Calculated properties

HSE06 gives BeInAlSiN4 (space group Pc) a formation energy from the elements of -0.95 eV atom⁻¹.
r²SCAN gives NaNbO3 (sodium niobate) (space group P63/mmc) a formation energy from the elements of -2.21 eV atom⁻¹. As measured, NaNbO3 (Pbcm) has a formation enthalpy of -1315.9 kJ/mol (298 K).
r²SCAN gives BaMoO3 (space group P63/mmc) a shear modulus μ of 66 GPa and a Young's modulus of 173 GPa. In experiments on BaMoO3 (cubic perovskite, Pm-3m), the shear modulus is 94 GPa.
r²SCAN predicts that Co3Ni3C (space group P-3m1) has a formation energy from the elements of 0.06 eV atom⁻¹.
r²SCAN gives the (0001) face of Hf2B2Bi (space group P-6m2) a work function Φ of 4.73 eV.
r²SCAN gives Y4MnFe2AlO12 (space group P21/c) (remark: the magnetic order is undecided) a maximum local moment m_max of 3.82 Bohr magnetons, a Js of 0.21 T and a magnetic energy difference ΔE = E_other − EFM (lowest-energy other order) of -136 meV per magnetic atom.
r²SCAN predicts that AlPO4 (aluminum phosphate) (space group P4/m) has a bulk modulus of 169 GPa. Measurements on AlPO4 (phase not stated) find a bulk modulus of 36 GPa.
r2SCAN+U gives RbFe3V2O10 (space group R3) a theoretical density of 3.49 g/cm³ and a decomposition energy ΔEd (compound minus competing phases) of 76 meV per atom.
HSE06 predicts that CuCdO2 (space group P2/c) has a calculated Eg of 1.21 eV.
r²SCAN gives Ca2SiO4 (space group Pbam) a theoretical density of 3.70 g/cm³, a decomposition energy ΔEd (compound minus competing phases) of 301 meV per atom and an atomisation energy per atom of 5.91 eV atom⁻¹. As measured, Ca2SiO4 (larnite, β, P21/c) has a density of 3.338 g/cm³ (298 K, X-ray diffraction).
the learned potential PET-OMATPES, at its own relaxed structure and not DFT's predicts that CoWN2 (space group P63/mmc) has a volume after relaxation with a machine learning potential of 9.87 Å^3/atom, a formation energy from a machine learning potential at its own optimized geometries of -0.167 eV atom⁻¹ and a ML-potential decomposition energy (negative if stable, all structures relaxed with the same potential) of 146 meV per atom.
r2SCAN+rVV10 predicts that Y3RuSb6 (space group Pbcm) has a magnetization M of 0.00 Bohr magnetons per atom.
r2SCAN+rVV10 predicts that GeS3 (space group C2) has a formation energy from the elements of -0.28 eV atom⁻¹.
r2SCAN+U predicts that AgTiO2 (space group C2/m) (remark: the magnetic order is undecided) has a magnetization M of 0.01 Bohr magnetons per atom.
r2SCAN+rVV10 gives Hg2SnGeAs4 (space group I-4) a theoretical density of 6.98 g/cm³, a decomposition energy ΔEd (compound minus competing phases) of 38 meV per atom, an atomisation energy per atom of 2.67 eV atom⁻¹ and a density of states at the Fermi energy of 0.00 per eV per atom.
r²SCAN predicts that BaW4O12 (space group Im-3m) has a magnetization M of 0.00 Bohr magnetons per atom.
r²SCAN predicts that Zr2MoAl (space group Fm-3m) has a bulk modulus of 138 GPa.
r²SCAN predicts that Sc4Mn (space group C2/m) has a maximum local moment m_max of 3.90 Bohr magnetons, a Js of 0.00 T, an absolute value of the spin polarization at EF of 0.00 % and a magnetic energy difference ΔE = E_other − EFM (lowest-energy other order) of -28 meV per magnetic atom.
r²SCAN gives SrZr2NbN5 (space group C2/m) a magnetization M of 0.00 Bohr magnetons per atom.
r2SCAN+rVV10 predicts that BiInWSe5 (space group P21/c) has a magnetization M of 0.00 Bohr magnetons per atom.
PBEsol+DMFT at 600 K with a fixed double counting gives MgTi2Se4 (space group Fd-3m) (double counting: fixed, bands: pbesol, kelvin: 600) a magnetic-ion share of the DMFT DOS at the gap edge where that share is smaller (0 if gapless or if a wide band sets the gap) of 0.00 %.
r2SCAN+U gives CuZnV2O6 (space group P1) a calculated Eg of 0.58 eV.
r²SCAN gives Ta3V (space group Pm-3n) a magnetization M of 0.00 Bohr magnetons per atom.
r²SCAN gives PtAl4Ge5 (space group C2/m) a magnetization M of 0.00 Bohr magnetons per atom.